## NaLiY2Te4 [P2/m]
HSE06 results
calculated smallest valence-to-conduction band separation at the same k-point: 1.73 eV
calculated E_gap with SO coupling: 1.41 eV
calculated minimum vertical band gap in the presence of SOC: 1.41 eV

## C8H10CdK2N2 [C2/c]
HSE06 results
calculated smallest valence-to-conduction band separation at the same k-point: 6.18 eV
calculated E_gap with SO coupling: 6.16 eV

## GdInSe2 [R-3m]
HSE06 results
calculated smallest valence-to-conduction band separation at the same k-point: 1.15 eV

## 6H-zinc(II) selenide
HSE06 results
calculated smallest valence-to-conduction band separation at the same k-point: 2.43 eV
calculated E_gap with SO coupling: 2.29 eV
calculated minimum vertical band gap in the presence of SOC: 2.29 eV
experimental value: ZnSe (F-43m): band gap = 2.71 eV (298 K), band gap = 2.7 eV (bulk)